{"compound": "am-HfO2 with a surface F concentration of 6.7 at./nm²", "system": "surface Hf atom (bonded to 5 O and F, and to F of the adsorbate; 3.3 Å below the adsorbate-free surface's top heavy atom) beside intact adsorbed MoF6, adsorption density 0.84 nm⁻²", "method": "HSE06 ΔSCF on r²SCAN+rVV10 geometries", "remark": "its lab check passed, but had no case like this; one small patch, and a learned potential made the glass; the surface is metastable, as it has a lower form; its calibration, in a metal, may not carry over; a bond of the surface opens; less sure for a transition metal in a compound", "Hf 4f7/2 core ionization energy (relative to the vacuum level of the surface with no adsorbate, calibrated using one experimental peak) [eV]": 22.41}